Within DFT-r2SCAN, AlSiTc (space group P4/nmm, no. 129) (temperature: 300, grain: 20) is found to have a highest principal lattice thermal conductivity (LTC) at room temperature from an r2SCAN phonon BTE calculation of 30.72 W m⁻¹ K⁻¹, an average lattice thermal conductivity κ_L at room temperature without isotope scattering (Boltzmann transport equation, r2SCAN) of 27.77 W m⁻¹ K⁻¹, a 4ph scattering rate Γ_4ph normalised by the total rate for heat-carrying modes at room temperature (BTE with r2SCAN force constants) of 4.0 %, a phonon mean free path at which the normalized cumulative κ_L reaches 0.5 (BTE with r2SCAN, T = 300 K) of 37.0 nm, a lattice thermal conductivity κ_a at room temperature from r2SCAN BTE calculations of 30.72 W m⁻¹ K⁻¹ and a lattice thermal conductivity along the b axis at room temperature (BTE, r2SCAN) of 30.72 W m⁻¹ K⁻¹.